First-principles data

| Formula | Space group | Functional | Remark | Result | experiment |
|---|---|---|---|---|---|
| HfLaO₆Sb | P312 | DFT-r2SCAN | - | ΔEf -2.95 eV/atom | - |
| Br₂H | C2/m | r2SCAN+rVV10 | - | ΔEf -0.17 eV/atom | - |
| CoF₆Ni | R3̄ | r2SCAN+U | - | magnetization M 0.88 μB per atom | - |
| Br₆CaCs₂Ni | P6̄m2 | DFT-r2SCAN | - | magnetization M 0.00 μB per atom | - |
| MAB phase manganese aluminium boride | - | r2SCAN, under hydrostatic pressure | - | B (hydrostatic compression) 130 GPa | - |
| Br₃Cl₂Ho₅O₅ | P4/nmm | r2SCAN+rVV10 | 4f moments left out | magnetization M 0.00 μB per atom | - |
| manganese dibromide (MnBr₂) | Cmcm | r2SCAN+U+rVV10 | - | ΔEf -1.18 eV/atom | MnBr2 (hexagonal, P-3m1): formation enthalpy -384.9 kJ/mol, or -1.33 eV/atom (298 K) |
| Br₁₂V₂W | P3̄1m | r2SCAN+U+rVV10 | - | ΔEf -0.75 eV/atom | - |